Simulation summary

Mn2CoPd (P4/mmm)
functional: DFT-r2SCAN
remark: metallic, and in good metals electrons carry most of the heat
bulk over shear modulus: 1.89
longitudinal sound speed: 5.59 km/s
transverse sound speed: 3.11 km/s
mean sound speed: 3.47 km/s
Debye temperature: 435 K
minimum lattice thermal conductivity: 1.2 W/(m K)

Zr8Co2Ru (C2/m)
functional: DFT-r2SCAN
remark: metallic, and in good metals electrons carry most of the heat
bulk over shear modulus: 3.15
longitudinal sound speed: 4.81 km/s
transverse sound speed: 2.27 km/s
mean sound speed: 2.55 km/s
Debye temperature: 281 K
minimum lattice thermal conductivity: 0.71 W/(m K)

Mn2Cu3Ge (P63/mmc)
functional: DFT-r2SCAN
remark: metallic, and in good metals electrons carry most of the heat
bulk over shear modulus: 1.82
longitudinal sound speed: 5.24 km/s
transverse sound speed: 2.95 km/s
mean sound speed: 3.29 km/s
Debye temperature: 412 K
minimum lattice thermal conductivity: 1.1 W/(m K)

La2MnZn3Ge4 (P-4m2)
functional: DFT-r2SCAN
remark: metallic, and in good metals electrons carry most of the heat
bulk over shear modulus: 2.11
longitudinal sound speed: 4.29 km/s
transverse sound speed: 2.31 km/s
mean sound speed: 2.58 km/s
Debye temperature: 284 K
minimum lattice thermal conductivity: 0.68 W/(m K)

cubic CsPbF3 (Pm-3m)
functional: DFT-r2SCAN
bulk over shear modulus: 2.55
longitudinal sound speed: 3.46 km/s
transverse sound speed: 1.75 km/s
mean sound speed: 1.97 km/s
Debye temperature: 207 K
minimum lattice thermal conductivity: 0.49 W/(m K)

antiperovskite Mn3IrN (Pm-3m)
functional: DFT-r2SCAN
remark: metallic, and in good metals electrons carry most of the heat
bulk over shear modulus: 1.65
longitudinal sound speed: 5.57 km/s
transverse sound speed: 3.22 km/s
mean sound speed: 3.58 km/s
Debye temperature: 463 K
minimum lattice thermal conductivity: 1.3 W/(m K)

BaMg9Zn3 (C2/m)
functional: DFT-r2SCAN
remark: metallic, and in good metals electrons carry most of the heat
bulk over shear modulus: 1.47
longitudinal sound speed: 4.95 km/s
transverse sound speed: 2.96 km/s
mean sound speed: 3.27 km/s
Debye temperature: 346 K
minimum lattice thermal conductivity: 0.76 W/(m K)

CH6N8O5 (P21/m)
functional: r2SCAN+rVV10
bulk over shear modulus: 2.25
longitudinal sound speed: 4.34 km/s
transverse sound speed: 2.29 km/s
mean sound speed: 2.56 km/s
Debye temperature: 360 K
minimum lattice thermal conductivity: 1.1 W/(m K)